Calculated properties

When Cr substituting for Mn in HfMnPd6 in P63/mmc (25% Cr) is calculated with MGGAC (remark: doubtful: the run may have ended in a false, metastable or unconverged electronic or spin state), the DOS near EF (about ±0.4 eV) is 0.605 states/eV per atom, the electron spin polarization in an energy window around EF is 5.34 %, the total spin magnetic moment of the cell is 12.46 Bohr magnetons and the highest spin magnetic moment among all atomic sites is 4.196 Bohr magnetons.

We ran HSE on Sn replacing Al (SnAl) in La3TiAlS7 in P6_3, no. 173 (substitution level 1/4) and found that its DOS near EF (about ±0.4 eV) is 0.036 states/eV per atom, its electron spin polarization in an energy window around EF is 99.08 %, its total spin magnetic moment of the cell is 9 Bohr magnetons and its highest spin magnetic moment among all atomic sites is 1.582 Bohr magnetons.

We ran HSE06+D3(BJ) on Hf replacing Ta (HfTa) (site 1 of 2) in 1T'-tantalum ditelluride (substitution level 1/9) and found that its DOS near EF (about ±0.4 eV) is 0.307 states/eV per atom.

When Cl replacing Se (ClSe) (site 1 of 2) in MgScSe2 in R3m, no. 160 (substitution level 1/14) is calculated with BEEF-vdW, the DOS near EF (about ±0.4 eV) is 0.524 states/eV per atom.

We ran r²SCAN on Zn substituting for Ag in AgCu3 in P4/mmm (12.5% Zn) and found that its DOS near EF (about ±0.4 eV) is 0.264 states/eV per atom.

We ran SG4 on La replacing Sr (LaSr) in SrAgCu2Sb2 in P-3m1, no. 164 (substitution level 1/4) and found that its DOS near EF (about ±0.4 eV) is 0.367 states/eV per atom.

We ran r²SCAN on a neutral Ru vacancy (site 5 of 8) in W3MoRu12 in Pmm2 (32-atom cell) and found that its DOS near EF (about ±0.4 eV) is 0.947 states/eV per atom.

When Mn substituting for V in HfVGa in I4/mmm (1 in 10) is calculated with GGA-PBEsol, the DOS near EF (about ±0.4 eV) is 0.820 states/eV per atom.

We ran OFR2 on a neutral Pd antisite on the Mg site (PdMg) in MgHfPd2 in P6_3/mmc, no. 194 (supercell size: 32 atoms) and found that its DOS near EF (about ±0.4 eV) is 0.538 states/eV per atom.

We ran HSE on Ca substituting for Mg in MgHf2Zr in P4mm (1 in 9) and found that its DOS near EF (about ±0.4 eV) is 0.771 states/eV per atom.

We ran vdW-DF2 on Cu replacing Ni (CuNi) in Li2NiO6I in R3, no. 146 (substitution level 1/4) and found that its DOS near EF (about ±0.4 eV) is 0.269 states/eV per atom, its electron spin polarization in an energy window around EF is 34.18 %, its total spin magnetic moment of the cell is 4.744 Bohr magnetons and its highest spin magnetic moment among all atomic sites is 0.812 Bohr magnetons.

We ran GGA-PBEsol on a neutral vanadium antisite on the Co site in VCoSi in P-62m, no. 189 (supercell size: 27 atoms) and found that its DOS near EF (about ±0.4 eV) is 0.987 states/eV per atom, its highest spin magnetic moment among all atomic sites is 0.000 Bohr magnetons and its electron spin polarization in an energy window around EF is 0.23 %.

When neutral O at an interstitial site (O_i) in Pt5Zn6 in Immm, no. 71 (supercell size: 33 atoms) is calculated with GGA-PBEsol, the DOS near EF (about ±0.4 eV) is 0.257 states/eV per atom.

We ran DFT-LDA on P substituting for Te in V2Te in P4/nmm (1 in 8) and found that its DOS near EF (about ±0.4 eV) is 0.853 states/eV per atom.

We ran r²SCAN on Fe replacing Cu (FeCu) (site 1 of 4) in Mg3ZrCu8 in P3m1, no. 156 (substitution level 1/24) and found that its DOS near EF (about ±0.4 eV) is 0.433 states/eV per atom, its electron spin polarization in an energy window around EF is -5.34 %, its total spin magnetic moment of the cell is 3.102 Bohr magnetons and its highest spin magnetic moment among all atomic sites is 2.967 Bohr magnetons.

When Sb replacing Se (SbSe) (4-fold site) in Np2Se5 in P4_2/nmc, no. 137 (5% Sb-doped) is calculated with OFR2, the DOS near EF (about ±0.4 eV) is 1.066 states/eV per atom, the electron spin polarization in an energy window around EF is 77.30 %, the total spin magnetic moment of the cell is 25.01 Bohr magnetons and the highest spin magnetic moment among all atomic sites is 3.369 Bohr magnetons.

We ran HISS on U2Fe2Sn in P4/mbm, no. 127 (remark: doubtful: the average over energy may be far from the value at the Fermi level itself, and can even change the other way) and found that its DOS near EF (about ±0.4 eV) is 0.496 states/eV per atom.

When Al replacing Sn (AlSn) (site 1 of 3) in Sr2Cu3ZnSn4 in C222, no. 21 (substitution level 1/12) is calculated with vdW-DF3-opt1, the DOS near EF (about ±0.4 eV) is 0.363 states/eV per atom.

We ran DFT-LDA on V3C2 in R-3c, no. 167 and found that its DOS near EF (about ±0.4 eV) is 0.586 states/eV per atom.

We ran HSE on a neutral vanadium antisite on the Nb site (site 1 of 2) in TiNb2V3N6 in P1, no. 1 (supercell size: 36 atoms) and found that its DOS near EF (about ±0.4 eV) is 0.365 states/eV per atom.

We ran OFR2 on neutral interstitial Y (Y_i) in Y3ZrO in Pm-3m, no. 221 (supercell size: 40 atoms) and found that its DOS near EF (about ±0.4 eV) is 1.061 states/eV per atom.

We ran HISS on a neutral Nb antisite on the Au site (NbAu) in Ta3Nb2Au in P4/mmm, no. 123 (supercell size: 24 atoms) and found that its DOS near EF (about ±0.4 eV) is 0.714 states/eV per atom.

We ran GGA-PBEsol on La3Pt4Ge2Si2 in Immm and found that its DOS near EF (about ±0.4 eV) is 0.656 states/eV per atom.

When W replacing Ti (WTi) in TiNbSi in P31m, no. 157 (substitution level 1/9) is calculated with HISS, the DOS near EF (about ±0.4 eV) is 0.450 states/eV per atom.